According to PET-OMAD-S (machine-learned potential), Ge6S5Se in P-3m1 has a V/N of 19.4 Å³ per atom.
At the PBEsol level, the platinum palladium selenide PtPdSe4 in P2_1/c (biaxially strained by -1% in the (010) plane) shows a longest Pd–neighbour distance in the first coordination sphere of 2.441 angstrom and an out-of-plane strain normal to (010) of 0.256 %.
At the RPBE level, the lead cadmium sulfide PbCd2S3 in Cc (Cc-ordered) (remark: doubtful) shows a me* of 0.98 m_e.
According to LDA, the potassium gold telluride KAuTe5 in Ibam (remark: doubtful: it relaxed to a cell whose proportions differ from the given one's by over 8%) has a V/N of 31.7 Å³ per atom.
At the PET-MAD-S 1.6 (machine-learned potential) level, SnGe9Si6 in P3m1 (+0.5% uniaxial strain parallel to [0001]) shows a V/N of 22.5 Å³ per atom.
At the BLYP level, GaAlP2 in P3m1 (-1.6% uniaxial strain along [0001]) shows a V/N of 21.9 Å³ per atom.
At the PBE level, HgMn2O4 in C2/c shows a computed bandgap energy of 0.32 eV.
At the PBEsol level, Li3Ni3TeO8 in R-3m (biaxially strained by -2.4% in the (0001) plane) shows a unit-cell parameter a of 5.771 angstrom, a cell parameter along the c axis of 14.74 angstrom, a crystallographic density Dx of 5.304 g/cm³, a mean nearest-neighbour (NN) spacing of 1.976 angstrom, a smallest first-neighbour distance of nickel of 1.954 angstrom and a longest Ni–neighbour distance in the first coordination sphere of 2.046 angstrom.